DFT results

Q: What does r²SCAN ΔSCF on r²SCAN+rVV10 geometries give for a Cl atom (bonded to Mo, and to Zr of the surface; Cl-Mo 2.70 Å, Cl-surface Zr 2.56 Å) of intact adsorbed MoOCl4 on bare monoclinic ZrO2(-111) (coverage 0.75 per nm²) (remark: not checked against measurements; partly dissociated, with a bond stretched by over 18%)?
A: The chemical shift ΔEb of the chlorine 2p3/2 binding energy relative to chlorine bonded to molybdenum in MoOCl4 vapour is -2.56 eV, the Cl 2p3/2 BE shift, initial-state part (reference: Cl bonded to Mo in gas-phase MoOCl4) is -1.70 eV and the final-state effect on the Cl 2p3/2 core-electron binding energy shift from Cl bonded to Mo in gaseous MoOCl4 is -0.86 eV.

Task: estimate the r²SCAN ΔSCF on r²SCAN+rVV10 geometries result for a Cl atom (bonded to Al of the surface; one of 2 alike) of intact adsorbed Si2Cl6 on pristine Al(111) (at a coverage of 0.91/nm²) (remark: not checked against measurements; partly dissociated, with a bond stretched by over 18%; at best metastable, as a reacted form is lower).
Answer: Cl 2p3/2 BE shift (after adding the work function of the surface without adsorbates, reference: Cl attached to Si in Si2Cl6 vapor) -3.66 eV, Cl 2p3/2 BE shift, initial-state part (adsorbate-free surface WF added, reference: Cl bonded to Si in gas-phase Si2Cl6) -1.00 eV and electronic relaxation part of the work-function-corrected chlorine 2p3/2 XPS shift vs. Cl attached to Si in Si2Cl6 vapour (Φ of the adsorbate-free surface added) -2.66 eV

Q: What does RPBE ΔSCF on r²SCAN+rVV10 geometries give for a Cl atom (in Cl3W; bonded to W, and to Rh of the surface) of the adsorbed product of the step WCl4* → WCl3* + Cl* (earlier: WCl5 dissociates at its bond to Cl) on pristine Rh(111) (at a coverage of 1.01/nm²) (remark: not checked against measurements; the product may have lower forms)?
A: The Cl 2p3/2 BE shift (after adding the work function of the surface without adsorbates, reference: Cl attached to H in HCl vapor) is -3.58 eV.

Q: What does HSE06 ΔSCF on r²SCAN+rVV10 geometries give for a Cl atom (in Cl5W; bonded to W; Cl-W 2.34 Å) of reacted WCl6 (split into Cl5W (on Hf and O) and Cl (on Hf)) on a-HfO2 (6.7 OH/nm²) (at a coverage of 0.84/nm²) (remark: not checked against measurements; one small patch, and a learned potential made the glass; other products may be lower; less sure, as electrons probably drifted into a level that the hole pulls down)?
A: The chemical shift ΔEb of the chlorine 2p3/2 binding energy relative to chlorine bonded to tungsten in WCl6 vapour is -2.27 eV.

Q: What does r²SCAN ΔSCF on r²SCAN+rVV10 geometries give for a Cl atom (bonded to Zr, and to Al of the surface; one of 2 alike) of intact adsorbed ZrCl4 on bare amorphous Al2O3 (coverage 0.90 per nm²) (remark: not checked against measurements; one small patch, and a learned potential made the glass; at best metastable, as a reacted form is lower)?
A: The chemical shift ΔEb of the chlorine 2p3/2 binding energy relative to chlorine bonded to zirconium in ZrCl4 vapour is -0.62 eV, the Cl 2p3/2 BE shift, initial-state part (reference: Cl bonded to Zr in gas-phase ZrCl4) is 0.15 eV and the final-state effect on the Cl 2p3/2 core-electron binding energy shift from Cl bonded to Zr in gaseous ZrCl4 is -0.77 eV.

Q: What does r²SCAN ΔSCF on r²SCAN+rVV10 geometries give for a Cl atom (bonded to 3 F, and to O of the surface) of intact adsorbed ClF3 on bare anatase TiO2(101) (coverage 0.86 per nm²) (remark: not checked against measurements; at best metastable, as a reacted form is lower; less sure, as electrons probably drifted into a level that the hole pulls down)?
A: The ΔEB(Cl 2p3/2) relative to Cl bound to 3 F in ClF3(g) is -3.31 eV and the core-hole screening part of the Cl 2p3/2 CLS relative to Cl coordinated to 3 F in an isolated ClF3 molecule is -2.90 eV.

Task: estimate the PBEsol ΔSCF on r²SCAN+rVV10 geometries result for a Cl atom (bonded to 3 W of the surface) of the adsorbed product of the step AlCl3 → AlCl2* + Cl* on bare W(110) (coverage 0.88 per nm²) (remark: not checked against measurements; the product may have lower forms).
Answer: Cl 2p3/2 BE shift (after adding the work function of the surface without adsorbates, reference: Cl attached to Al in AlCl3 vapor) -1.86 eV

Task: estimate the PBEsol ΔSCF on r²SCAN+rVV10 geometries result for a Cl atom (bonded to 4 Ta of the surface) of reacted WCl5 (split into ClW (on Ta) and 4 × Cl (on Ta)) on pristine Ta(110) (at a coverage of 0.81/nm²) (remark: not checked against measurements; other products may be lower).
Answer: Cl 2p3/2 BE shift (after adding the work function of the surface without adsorbates, reference: Cl attached to H in HCl vapor) -2.58 eV